Calculated properties

Crystal & System & Method & Remark & Isotropic part of the ²⁹Si hyperfine tensor [MHz] & Silicon-29 dipolar hyperfine coupling constant (A∥ − A$_{iso}$)/2 [MHz] \\
\hline
elemental silicon & Al on a lattice site paired with Ga on a lattice site, charge -1, spin 1/2, about C3v symmetry, nucleus: Si with 4 Si at 2.35 to 2.36 Å, 3.71 Å from the atom with the most spin, mean of 3 alike & DD-PBE0 on HSE06 geometries & the isotropic part lacks core polarization & -18.9 & -4.07 \\